Simulation summary

According to HISS, a H–F defect pair (H_i–F_O) in monoclinic hafnium oxide (space group P2_1/c) (3-fold Hf-coordinated O site, mean distance 2.08 Å, total magnetic moment 1 μB for q = +1 and 0 μB for q = 0, metastable configuration for q = +1) (remark: one charge is never the lowest (negative U); one vibration describes it poorly; the host also self-traps holes; such barriers missed their lab check, and real ones can be far lower) has a hole capture barrier E_b (classical, CCD, initial charge state q = 0) of 0.23 eV and a Marcus-theory energy barrier to hole capture, initial charge 0 of 0.05 eV.